## MgZnSe2 (P-4m2), interstitial W, an ordered alloy
r²SCAN+rVV10 results
distance from the W atom to its nearest neighbour, Se (charge +3): 2.71 Å
distance from the W atom to its nearest neighbour, Zn (charge +2): 2.58 Å
distance from the W atom to its nearest neighbour, Zn (charge +1): 2.57 Å
distance from the W atom to its nearest neighbour, Zn (charge 0): 2.55 Å
distance from the W atom to its nearest neighbour, Se (charge -1): 2.41 Å